First-principles data

With DFT-PBEsol, we obtain for a (0001)-oriented film of AgAu2 (about 14 Å thick ({111} on the underlying cubic axes), with Pd for the outermost Au) a mean NN distance of 2.797 Å, a separation of the outermost nuclei along the surface normal of 11.51 Å and a minimum distance d_min from a substitution site to any atom in the rest of the slab of 2.764 Å.
With DFT-PBE, we obtain for NiPdGeSi(010) surface (space group Pmc21) (6.1 Å film) a mean NN distance of 2.373 Å, a height difference between the highest and lowest nuclei in the film of 4.764 Å and a minimum nearest-neighbour distance of 2.339 Å.
Calculations on TiZrN2(10-10) surface (space group R-3m) (5.4 Å film) with DFT-PBE yield a mean NN distance of 1.997 Å, a height difference between the highest and lowest nuclei in the film of 4.245 Å and a minimum nearest-neighbour distance of 1.920 Å.
Calculations on a nanosheet of lead(II) bromide (space group Cmce) (3 layers) with r2SCAN+rVV10 yield a mean NN distance of 3.039 Å, a separation of the outermost nuclei along the surface normal of 16.35 Å and an average layer spacing d_avg of 6.490 Å.
With DFT-PBEsol, we obtain for AlMg(10-10) surface (space group R-3m) (5.3 Å film) a mean NN distance of 2.792 Å, a height difference between the highest and lowest nuclei in the film of 3.957 Å and a minimum nearest-neighbour distance of 2.761 Å.
With DFT-PBEsol, we obtain for the (010) surface of Pt2GeSi (space group P21/m) (5.5 Å film) a mean NN distance of 2.403 Å, a height difference between the highest and lowest nuclei in the film of 3.838 Å and a minimum nearest-neighbour distance of 2.354 Å.
Calculations on Ni2PtFe3(100) surface (space group C2/m) (11.5 Å film) with DFT-PBEsol yield a mean NN distance of 2.447 Å, a height difference between the highest and lowest nuclei in the film of 10.00 Å and a minimum nearest-neighbour distance of 2.361 Å.
With DFT-PBEsol, we obtain for the (11-20) surface of CdZn3O4 (space group P3m1) (8.2 Å film) a mean NN distance of 1.947 Å, a height difference between the highest and lowest nuclei in the film of 7.260 Å and a minimum nearest-neighbour distance of 1.851 Å.
Calculations on the (111) surface of L12 AuAg3 (space group Pm-3m) (7.2 Å film) with DFT-PBE yield a mean NN distance of 2.921 Å, a height difference between the highest and lowest nuclei in the film of 4.787 Å and a minimum nearest-neighbour distance of 2.911 Å.
Calculations on W3GeSi5(010) surface (space group Fmm2) (13.8 Å film) with DFT-PBE yield a mean NN distance of 2.556 Å, a height difference between the highest and lowest nuclei in the film of 11.69 Å and a minimum nearest-neighbour distance of 2.514 Å.
Calculations on CuNi2(100) surface (space group I4/mmm) (6.2 Å film) with DFT-PBEsol yield a mean NN distance of 2.386 Å, a height difference between the highest and lowest nuclei in the film of 4.928 Å and a minimum nearest-neighbour distance of 2.349 Å.
With DFT-PBE, we obtain for the (11-20) surface of Sr2AgAuBi2 (space group P-6m2) (4.9 Å film) a mean NN distance of 2.921 Å, a height difference between the highest and lowest nuclei in the film of 3.137 Å and a minimum nearest-neighbour distance of 2.824 Å.
With DFT (LDA), we obtain for a (10-11) slab of akimotoite (magnesium metasilicate) (space group R-3) (3.9 Å film) a mean NN distance of 1.728 Å, a height difference between the highest and lowest nuclei in the film of 3.180 Å and a minimum nearest-neighbour distance of 1.620 Å.
Calculations on PbSbAsO6(11-20) surface (space group P312) (5.2 Å film) with DFT-PBE yield a mean NN distance of 1.885 Å, a height difference between the highest and lowest nuclei in the film of 4.207 Å and a minimum nearest-neighbour distance of 1.684 Å.
Calculations on the (100) surface of AgCuAs2S2 (space group Pmn21) (7.8 Å film) with DFT-PBE yield a mean NN distance of 2.303 Å, a height difference between the highest and lowest nuclei in the film of 6.364 Å and a minimum nearest-neighbour distance of 2.231 Å.
With DFT-PBEsol, we obtain for the (11-20) surface of Bi4Te2Se (space group R-3m) (4.4 Å film) a mean NN distance of 2.893 Å, a height difference between the highest and lowest nuclei in the film of 2.279 Å and a minimum nearest-neighbour distance of 2.858 Å.
With DFT (r2SCAN), we obtain for B2 AuLu(110) surface (space group Pm-3m) (12.3 Å film) a mean NN distance of 2.970 Å, a height difference between the highest and lowest nuclei in the film of 9.899 Å and a minimum nearest-neighbour distance of 2.906 Å.
With DFT-PBEsol, we obtain for SnGeO4(001) surface (space group P21/c) (10.2 Å film) a mean NN distance of 1.880 Å, a height difference between the highest and lowest nuclei in the film of 9.369 Å and a minimum nearest-neighbour distance of 1.770 Å.
Calculations on brannerite-type cadmium metavanadate(010) surface (space group C2/m) (3.5 Å film) with DFT-PBEsol yield a mean NN distance of 1.754 Å, a height difference between the highest and lowest nuclei in the film of 2.568 Å and a minimum nearest-neighbour distance of 1.674 Å.
Calculations on a (110) film of CoFe (about 8 Å thick, with Pt for the outermost Fe) with DFT-PBE yield a mean NN distance of 2.446 Å, a separation of the outermost nuclei along the surface normal of 6.210 Å and a minimum distance d_min from a substitution site to any atom in the rest of the slab of 2.465 Å.
Calculations on the (001) surface of α-cristobalite GeO2 (space group P41212) (9.0 Å film) with DFT-PBEsol yield a mean NN distance of 1.741 Å, a height difference between the highest and lowest nuclei in the film of 8.376 Å and a minimum nearest-neighbour distance of 1.654 Å.
Calculations on Ge5Si2C3(11-20) surface (space group R3m) (3.5 Å film) with DFT-PBE yield a mean NN distance of 1.950 Å, a height difference between the highest and lowest nuclei in the film of 3.549 Å and a minimum nearest-neighbour distance of 1.781 Å.
Calculations on Al2Ga2ZnPt(010) surface (space group R3m) (8.4 Å film) with DFT-PBEsol yield a mean NN distance of 2.509 Å, a height difference between the highest and lowest nuclei in the film of 6.608 Å and a minimum nearest-neighbour distance of 2.446 Å.
Calculations on the (11-20) surface of MgFeB4 (space group P6/mmm) (7.5 Å film) with DFT-PBE yield a mean NN distance of 1.913 Å, a height difference between the highest and lowest nuclei in the film of 6.079 Å and a minimum nearest-neighbour distance of 1.660 Å.
With PBE+D3(BJ), we obtain for a sheet of NbMo2S3Se3 (space group Cm) (1 layer) a mean NN distance of 2.451 Å, a separation of the outermost nuclei along the surface normal of 3.495 Å, a lattice parameter a of 3.285 Å and a cell length b of 17.00 Å.
Calculations on wurtzite mercury selenide(11-20) surface (4.3 Å film) with DFT-PBEsol yield a mean NN distance of 2.552 Å, a height difference between the highest and lowest nuclei in the film of 2.595 Å and a minimum nearest-neighbour distance of 2.552 Å.
With DFT-PBE, we obtain for the (11-20) surface of GeSnC2 (space group R3m) (5.1 Å film) a mean NN distance of 1.746 Å, a height difference between the highest and lowest nuclei in the film of 4.356 Å and a minimum nearest-neighbour distance of 1.318 Å.
Calculations on B27 titanium monosilicide(010) surface (5.5 Å film) with DFT-PBE yield a mean NN distance of 2.449 Å, a height difference between the highest and lowest nuclei in the film of 3.895 Å and a minimum nearest-neighbour distance of 2.375 Å.
Calculations on ZnAgPt2(110) surface (space group P4/mmm) (8.1 Å film) with DFT-PBE yield a mean NN distance of 2.664 Å, a height difference between the highest and lowest nuclei in the film of 6.260 Å and a minimum nearest-neighbour distance of 2.571 Å.
With DFT-PBE, we obtain for a (100) slab of cuprostibite (dicopper antimonide) (6.1 Å film) a mean NN distance of 2.556 Å, a height difference between the highest and lowest nuclei in the film of 4.252 Å and a minimum nearest-neighbour distance of 2.506 Å.
With DFT-PBEsol, we obtain for hexagonal close-packed strontium(10-10) surface (3.6 Å film) a mean NN distance of 4.148 Å, a height difference between the highest and lowest nuclei in the film of 0.931 Å and a minimum nearest-neighbour distance of 4.148 Å.
Calculations on the (111) surface of Au (space group Fm-3m) (11.7 Å film) with DFT (LDA) yield a mean NN distance of 2.860 Å, a height difference between the highest and lowest nuclei in the film of 9.360 Å and a minimum nearest-neighbour distance of 2.856 Å.